formula; system; theory; remark; result
interstitial B near the interface of HfO2/SiO2 on Si(001) (model 2); 0.0 Å into the amorphous SiO2 from interface 3, the second interface of SiO2 with HfO2, bonded to 2 O at charge +3, bonded to 2 Hf + 1 O at charge -1; DFT (r2SCAN); "one site in one model; one charge is only metastable; includes a wider rearrangement of the stack; the defect moves or rebonds away from this site; not converged with the cell's size; its depth differs with its charge; the same calculation in HSE06 missed its lab check"; "transition level above valence band of Si (+3/+1) -1.03 eV; transition level above valence band of Si (+2/+1) -1.82 eV; transition level above valence band of Si (+1/0) 2.89 eV"
near-interfacial oxygen vacancy in the SiO₂/Si(110) system; at a depth of 2.6 Å in amorphous SiO₂ from interface 2, 2-fold coordinated by Si; hybrid DFT (HSE06); "one site in one model; one charge is only metastable; its rebonding leaves an atom further out short of a bond; this method missed its lab check"; "transition level above valence band of Si (+2/0) -0.43 eV; transition level below conduction band of Si (+2/0) 1.55 eV; transition level above valence band of amorphous SiO2 (+2/0) 3.17 eV; transition level below conduction band of amorphous SiO2 (+2/0) 4.30 eV"
Si₄O₅N₂/Si(001); Si dangling bond (backed by three Si, a model of the Pb1 centre) with Sb in place of the Si near the interface, z = 1.1 Å into Si, with z = 0 at interface 2; hybrid DFT (HSE06); "one site in one model; one charge is only metastable; this method missed its lab check"; "transition level above valence band of Si (+2/0) -0.24 eV; transition level above valence band of Si (+1/0) -0.63 eV"